crystal  space group  system  functional  remark  result
tetragonal ZrAu2  I4/mmm  -  BEEF-vdW  -  density of states within about 0.2 eV of the Fermi energy 0.578 states/eV per atom; ⟨v_F⟩ 2.359 10⁵ m/s
orthorhombic WTiSi2  Pmn2_1  -  rev-vdW-DF2  -  density of states within about 0.2 eV of the Fermi energy 0.475 states/eV per atom
tetragonal Sc3Ru2Ni(110) surface  P4/mmm  9.0 Å thick film  r2SCAN  -  density of states within about 0.2 eV of the Fermi energy 0.730 states/eV per atom
MnFe3  P63/mmc  (0001) surface, 3.9 Å film  PBEsol  doubtful  density of states within about 0.2 eV of the Fermi energy 1.349 states/eV per atom; electron spin polarization in an energy window around E_F 23.25 %; largest atomic spin magnetic moment 1.906 μB
monoclinic NiAgZn4(100) surface  C2/m  8.6 Å thick film  PBEsol  doubtful  density of states within about 0.2 eV of the Fermi energy 0.356 states/eV per atom
orthorhombic Sc3GeS2(001) surface  Immm  11.2 Å thick film  PBEsol  -  density of states within about 0.2 eV of the Fermi energy 0.396 states/eV per atom
Pt2Al  -  film with its surfaces parallel to the (100) planes, thickness ≈ 11 Å, Au substituted for the outermost Pt  HISS  -  density of states within about 0.2 eV of the Fermi energy 0.313 states/eV per atom
cubic Sc2PtPd(110) surface  Fm-3m  11.5 Å thick film  PBEsol  -  density of states within about 0.2 eV of the Fermi energy 0.678 states/eV per atom
TaMo2  P4/mmm  (110) surface, 4.5 Å film  LDA (VWN)  -  density of states within about 0.2 eV of the Fermi energy 1.224 states/eV per atom
tetragonal Y2IrIn(110) surface  P4/mmm  4.9 Å thick film  BEEF-vdW  -  density of states within about 0.2 eV of the Fermi energy 0.660 states/eV per atom
tetragonal Sc2PdAu(110) surface  P4/mmm  7.0 Å thick film  PBEsol  -  density of states within about 0.2 eV of the Fermi energy 0.819 states/eV per atom
cubic IrGe2(110) surface  Fm-3m  8.4 Å thick film  r2SCAN  -  density of states within about 0.2 eV of the Fermi energy 0.467 states/eV per atom
monoclinic Hf3SnSe6Te2  Cm  freestanding sheet, thickness of 2 layers  rev-vdW-DF2  -  density of states within about 0.2 eV of the Fermi energy 0.185 states/eV per atom
tetragonal MnGaSn(001) surface  I4/mmm  12.2 Å thick film  HSE06  -  density of states within about 0.2 eV of the Fermi energy 0.340 states/eV per atom; electron spin polarization in an energy window around E_F -28.39 %; largest atomic spin magnetic moment 3.809 μB
monoclinic MgRuGa2(010) surface  P2_1/c  7.4 Å thick film  BEEF-vdW  -  density of states within about 0.2 eV of the Fermi energy 0.499 states/eV per atom
cubic HfTiMoNi(110) surface  F-43m  8.8 Å thick film  mBEEF  -  density of states within about 0.2 eV of the Fermi energy 0.815 states/eV per atom
monoclinic Fe2Pd8Sb(001) surface  C2/m  11.8 Å thick film  r2SCAN  -  density of states within about 0.2 eV of the Fermi energy 0.561 states/eV per atom; electron spin polarization in an energy window around E_F -44.33 %; largest atomic spin magnetic moment 3.607 μB
orthorhombic GdRhSi(110) surface  Pnma  3.7 Å thick film  r2SCAN  -  density of states within about 0.2 eV of the Fermi energy 0.523 states/eV per atom; electron spin polarization in an energy window around E_F 13.01 %; largest atomic spin magnetic moment 6.956 μB
YTaN2  R-3m  (10-10) surface, 4.6 Å film  HSE06  -  density of states within about 0.2 eV of the Fermi energy 0.124 states/eV per atom
LaYAuZn  P4mm  (110) surface, 5.1 Å film  r2SCAN  doubtful  density of states within about 0.2 eV of the Fermi energy 1.014 states/eV per atom
orthorhombic WPt2Ge3(010) surface  Pmc2_1  9.3 Å thick film  r²SCAN+SOC  -  density of states within about 0.2 eV of the Fermi energy 0.595 states/eV per atom
tetragonal ScZr2Ni2(100) surface  P4/mbm  14.5 Å thick film  MS0  -  density of states within about 0.2 eV of the Fermi energy 0.918 states/eV per atom
SrSc4Zn5  -  film with its surfaces parallel to the (110) planes, thickness: approx. 7 Å, indexing: ordered cell, substitution: Na for outermost Sr  LDA  -  density of states within about 0.2 eV of the Fermi energy 1.019 states/eV per atom
trigonal Ru4Rh(10-11) surface  P-3m1  9.3 Å thick film  HISS  -  density of states within about 0.2 eV of the Fermi energy 0.755 states/eV per atom